First-principles data

formula, symmetry, case, method, result, experiment
GeNSr, P4/nmm, -, r²SCAN, free path beyond which half of the heat is carried at 300 K by the Boltzmann equation in r2SCAN 7.4 nm; share of the heat-carrying phonons' scattering that is by four-phonon collisions at 300 K by the Boltzmann equation in r2SCAN 19.0 %, -
half-Heusler GePtTi, -, -, Boltzmann equation in r2SCAN, "share of the lattice thermal conductivity that is tunnelling between modes at 300 K by the Boltzmann equation in r2SCAN 0.87 %; ratio of the best direction's lattice thermal conductivity to the worst's at 300 K by the Boltzmann equation in r2SCAN 1.00; lattice thermal conductivity in r2SCAN at 300 K in the worst direction 27.06 W/(m K); mean width of the phonons, as a share of their frequency, at 300 K by the Boltzmann equation in r2SCAN 0.40 %; mean lattice thermal conductivity at 300 K by the Boltzmann equation in r2SCAN 27.06 W/(m K)", -
Ca2Ni12As7, P-6, -, r²SCAN, Fermi velocity 2.14 10⁵ m/s, -
olivine-type Mg2SiS4, Pnma, -, r2SCAN+rVV10, lattice thermal conductivity in its best direction at 300 K by the Boltzmann equation in r2SCAN 7.32 W/(m K); rise in the lattice thermal conductivity in r2SCAN with dispersion forces at 300 K with one isotope of each element 1.8 %, -
Li2S4SiZn, I-4, -, Boltzmann equation in r2SCAN+rVV10, "share of the lattice thermal conductivity that is tunnelling between modes at 300 K by the Boltzmann equation in r2SCAN 1.10 %; ratio of the best direction's lattice thermal conductivity to the worst's at 300 K by the Boltzmann equation in r2SCAN 1.24; lattice thermal conductivity in its worst direction at 300 K by the Boltzmann equation in r2SCAN 8.84 W/(m K); mean width of the phonons, as a share of their frequency, at 300 K by the Boltzmann equation in r2SCAN 1.28 %; mean lattice thermal conductivity in r2SCAN with dispersion forces at 300 K 9.54 W/(m K)", -
intermetallic Mn5Co6Al, Cmmm, (1 1 0) face, r²SCAN, surface energy 2.40 J/m², -
PdTe5, P-3m1, -, "r2SCAN, from the optical spectrum", plasma energy of the free electrons 4.06 eV, -
gallium sulfide GaS, R3m, -, r2SCAN+D4, density 3.92 g/cm³; energy above competing phases -92 meV/atom, GaS (P63/mmc): density 3.86 g/cm³ (298 K)
copper scandium sulfide CuSc5S8, F-43m, -, DD-r2SCANH with spin-orbit coupling, excess of the least direct gap over the band gap by DD-r2SCANH 0.00 eV, -
intermetallic TaNiOs, P21/m, -, r²SCAN, net moment 0.00 μB per atom, -
C2La2Se, C2/c, (1 0 1) face, r²SCAN, work function 2.49 eV, -
lithium indium telluride LiInTe2, I-42d, temperature: 300, Boltzmann equation in the hybrid HSE06+D3, "mean lattice thermal conductivity at 300 K by the Boltzmann equation in HSE06 3.91 W/(m K); lattice thermal conductivity in its worst direction at 300 K by the Boltzmann equation in HSE06 3.62 W/(m K); ratio of the best direction's lattice thermal conductivity to the worst's at 300 K by the Boltzmann equation in HSE06 1.24; mean width of the phonons, as a share of their frequency, at 300 K by the Boltzmann equation in HSE06 1.29 %; share of the lattice thermal conductivity that is tunnelling between modes at 300 K by the Boltzmann equation in HSE06 1.71 %", -